| Compound | Symmetry | System | Theory | Remark | Surface energy [J/m²] | lab value |
|---|---|---|---|---|---|---|
| Pd3Cu7 | C2/m | (100) surface, 19.3 Å film | BEEF-vdW | doubtful: it includes the strain energy of another functional's geometry | 1.45 | - |
| WMoGe2Si2 | Amm2 | (010) surface, 9.2 Å film | N12 | doubtful: it includes the strain energy of another functional's geometry | 2.31 | - |
| hcp Ba | P63/mmc | (0001) surface, 7.1 Å film | r2SCAN+D3(BJ) | - | 0.38 | - |
| TiNb3C2N2 (100) | No. 139 | 6.6 Å slab | DFT-HSE06 | doubtful: it includes the strain energy of another functional's geometry | 1.47 | - |
| Sc4Ir2Rh (0001) | No. 166 | 21.9 Å slab | DFT-r2SCAN | - | 1.16 | - |
| IrRh2 (001) | No. 141 | 5.7 Å slab | DFT-HSE06 | doubtful: it includes the strain energy of another functional's geometry | 3.05 | - |
| Ti2Al3 (110) | No. 83 | 8.9 Å slab | DFT-PBEsol | - | 2.40 | - |
| Pd2AsTe (11-20) | No. 187 | 7.9 Å slab | optB86b-vdW | doubtful: it includes the strain energy of another functional's geometry | 0.77 | - |
| BaPdGe3 (100) | No. 107 | 6.8 Å slab | optB88-vdW | doubtful: it includes the strain energy of another functional's geometry | 0.80 | - |
| Y2Au2Pb (100) | No. 136 | 15.9 Å slab | HSEsol | doubtful: it includes the strain energy of another functional's geometry | 1.33 | - |
| SrGeSe3 (001) | No. 12 | 18.8 Å slab | DFT (LDA) | doubtful: it includes the strain energy of another functional's geometry | 0.27 | - |
| Sr2NF (001) | No. 227 | 5.3 Å slab | DFT-HSE06 | - | 0.47 | - |
| Zr | Fm-3m | (110) surface, 7.9 Å film | DFT-r2SCAN | - | 1.73 | Zr (α (hcp), P63/mmc): mean surface energy 1.9 J/m² |
| Ag8In | I4/mmm | (100) surface, 8.7 Å film | vdW-DF2 | doubtful: it includes the strain energy of another functional's geometry | 0.73 | - |
| SrZn2P2 | I4/mmm | (101) surface, 11.2 Å film | DFT-PBEsol | - | 0.70 | - |
| Sc4ZrRh (110) | No. 12 | 6.3 Å slab | vdW-DF-cx | doubtful: it includes the strain energy of another functional's geometry | 1.80 | - |
| Sc3ZnN (110) | No. 63 | 9.4 Å slab | DFT-HSE06 | doubtful: it includes the strain energy of another functional's geometry | 1.43 | - |
| YAgCu (110) | No. 107 | 5.0 Å slab | DFT-r2SCAN | - | 0.99 | - |
| MgCd4O5 | I4/mmm | (110) surface, 4.6 Å film | DFT-PBEsol | - | 0.67 | - |
| CoPd | P-6m2 | (11-20) surface, 4.0 Å film | DFT-PBEsol | - | 2.21 | - |
| Mn5Ir | P-62m | (10-10) surface, 7.6 Å film | HISS | doubtful: it includes the strain energy of another functional's geometry | 2.25 | - |
| Ba2ZnNAs (010) | No. 11 | 8.3 Å slab | PET-MAD-S 1.6 (machine-learned potential) | - | 0.76 | - |
| Cs5AuBr4 (110) | No. 139 | 14.4 Å slab | DFT-r2SCAN | - | 0.10 | - |
| Ca2PtPd (110) | No. 225 | 4.9 Å slab | DFT-HSE06 | doubtful: it includes the strain energy of another functional's geometry | 0.72 | - |
| TiNb4C4 | I4/m | (001) surface, 8.9 Å film | vdW-DF3-opt1 | - | 2.08 | - |
| AgAl3 | Pmmn | (100) surface, 5.8 Å film | DFT-PBEsol | - | 1.04 | - |
| Bi3SbSe6 (010) | No. 11 | 6.1 Å slab | DFT-r2SCAN | doubtful: it includes the strain energy of another functional's geometry | 0.34 | - |
| La3Pt4Ge2 (010) | No. 12 | 6.5 Å slab | PET-OMat-S (machine-learned potential) | - | 1.07 | - |
| Nb4MoGe3 | I4/mcm | (101) surface, 9.0 Å film | SevenNet-0 (machine-learned potential) | - | 1.61 | - |
| FeIr2Pt (100) | No. 119 | 7.6 Å slab | BLYP | doubtful: it includes the strain energy of another functional's geometry | 1.92 | - |
| CaMgAuAl (001) | No. 12 | 7.6 Å slab | optPBE-vdW | doubtful: it includes the strain energy of another functional's geometry | 0.94 | - |
| Ta2Ru | P4/mmm | (110) surface, 9.0 Å film | r2SCAN+D3(BJ) | - | 3.04 | - |